Computed values

At the r²SCAN level, tetragonal RbNaAl₂(CN₂)₄ (P4₁22) shows a volume per atom of 15.3 Å³ per atom. According to r²SCAN, the (01-12) surface of KMg2ScSe2S2 (P-3m1) has an ionization energy of 5.00 eV.